First-principles data

| formula | space group | method | result |
|---|---|---|---|
| tetragonal Ni$_5$B$_3$ | #140 | DFT (r2SCAN) | CIELAB lightness 81; CIELAB red-green coordinate a* 3; colour coordinate b* 5; C* value in CIELAB color space 6 |
| Y5Sn | Cmmm | DFT (r2SCAN) | bulk modulus B 45 GPa |
| tetragonal Sc$_5$ZrAl$_4$ | #123 | DFT (r2SCAN) | plasma frequency 2.87 eV; root-mean-square Fermi velocity 3.26 ×10⁵ m/s; electrical resistivity times electron MFP 21.2 ×10⁻¹⁶ Ω m²; lowest free-carrier plasma energy 1.75 eV; largest principal value of ω$_p$ 3.30 eV; best-axis ρλ 16.7 ×10⁻¹⁶ Ω m² |
| Rh3Ga | Imm2 | DFT (r2SCAN) | Re ε$_r$ at 633 nm wavelength -9.0; imaginary permittivity ε″ at 633 nm 29 |
| rhombohedral Sr$_3$Zn$_2$ | #167 | DFT (r2SCAN) | product of resistivity and electron mean free path along the least favourable axis 53.3 ×10⁻¹⁶ Ω m²; spin polarization of the current 27 % |
| monoclinic La$_2$Mg$_3$Ag$_2$ | #12 | DFT (r2SCAN) | Re ε$_r$ at 633 nm wavelength -10; imaginary permittivity ε″ at 633 nm 15 |
| SrB2O4 | Cccm | DFT (r2SCAN) | conduction-band effective mass 0.96 m_e |
| alpha-Mg$_3$As$_2$ | - | DFT (r2SCAN) | m$_e$* (DOS) 0.51 m_e; CB effective density of states at 300 K 9.2e+18 per cm³; energy distance from the lowest conduction band to the next 0.00 eV; effective mass of a hole (m*$_h$) 1.1 m_e; hole density-of-states effective mass 3.8 m_e; valence band effective density of states N$_v$ at 300 K 1.8e+20 per cm³ |
| orthorhombic La$_4$Ni$_2$Ag | #63 | DFT (r2SCAN) | Re ε$_r$ at 633 nm wavelength -5.7; imaginary permittivity ε″ at 633 nm 14 |
| monoclinic RbPu$_2$SbS$_8$ | #8 | r²SCAN+rVV10 | μ_0M_s 0.31 T |
| Sc3In | Pm-3m | DFT (r2SCAN) | bulk modulus B 66 GPa |
| tetragonal SrPdIn$_2$Sn | #107 | DFT (r2SCAN) | mean net atomic charge of Sr from Bader analysis 1.41 e; mean net atomic charge of Pd from Bader analysis -1.00 e; mean net atomic charge of In from Bader analysis 0.14 e; mean net atomic charge of Sn from Bader analysis -0.70 e |